First-principles data

Calculations on orthorhombic Sc3PtAg2 [Cmmm, #65] with r2SCAN meta-GGA yield a DOS(E_F) of 0.66 per eV per atom. Calculations on hexagonal BaRh3Si2 [P6/mmm, #191] with r2SCAN meta-GGA yield a DOS(E_F) of 0.25 per eV per atom. Calculations on Ta2MoCo [P4/mmm] with r2SCAN meta-GGA yield a DOS(E_F) of 0.54 per eV per atom. With r2SCAN meta-GGA, we obtain for monoclinic Ta2Ni3Pt2 [C2/m, #12] a DOS(E_F) of 0.45 per eV per atom. With r2SCAN meta-GGA, we obtain for orthorhombic CaPd3Si2 [Imma, #74] a DOS(E_F) of 0.35 per eV per atom. Calculations on rhombohedral Zn2Ga3Al6 [R-3m, #166] with r2SCAN meta-GGA yield a DOS(E_F) of 0.34 per eV per atom. With r2SCAN meta-GGA, we obtain for orthorhombic Ca2YPd3 [Cmmm, #65] a DOS(E_F) of 0.43 per eV per atom. With r2SCAN meta-GGA, we obtain for tetragonal Cr3Si4 [I4/mmm, #139] a DOS(E_F) of 0.36 per eV per atom. Calculations on Pd3Ag5Au2 [P-1] with r2SCAN meta-GGA yield a DOS(E_F) of 0.29 per eV per atom. With r2SCAN meta-GGA, we obtain for Ba3SrIn [Pmma] a DOS(E_F) of 0.59 per eV per atom. With r2SCAN meta-GGA, we obtain for hexagonal SrLaGa4 [P6/mmm, #191] a DOS(E_F) of 0.27 per eV per atom. With r²SCAN+rVV10, we obtain for tetragonal Cu2ScSb2O4Se2 [I4/mmm, #139] a DOS(E_F) of 0.17 per eV per atom. Calculations on monoclinic Ti3Co4As4 [Pm, #6] with r2SCAN meta-GGA yield a DOS(E_F) of 0.36 per eV per atom. With r2SCAN meta-GGA, we obtain for rhombohedral Sc8As3Se4S [R-3m, #166] a DOS(E_F) of 0.44 per eV per atom. Calculations on La2MgIr2 [C2/c] with r2SCAN meta-GGA yield a DOS(E_F) of 0.39 per eV per atom. Calculations on orthorhombic CaZn2 [Imma, #74] with r2SCAN meta-GGA yield a DOS(E_F) of 0.46 per eV per atom.